4H-carborundum, calcium substitutional on silicon (CaSi), 4H polytype, charge -1, spin 1/2, on the quasi-cubic site of Si, about Cs symmetry, nucleus: C with 4 Si at 1.87 to 1.90 Å, 2.73 Å from the atom with the most spin, mean of 2 alike | r2SCAN on HSE06 geometries (remark: in a test radical the isotropic part was over 25% off the all-electron value) | A_iso(¹³C): 18.5 MHz | anisotropic ¹³C HFC A_aniso (A∥ = A_iso + 2A_aniso): 6.44 MHz
diamond (carbon), magnesium–vacancy defect pair (MgC–VC), charge -1, spin 3/2, about C2h symmetry, nucleus: C with 3 C at 1.49 to 1.51 Å and 1 Mg at 2.09 Å, with the most spin, mean of 4 alike | DD-PBE0 on HSE06 geometries (remark: the ground state is unsure) | A_iso(¹³C): 44.8 MHz | anisotropic ¹³C HFC A_aniso (A∥ = A_iso + 2A_aniso): 15.6 MHz | atomic spin population (Voronoi partitioning): 0.410 electrons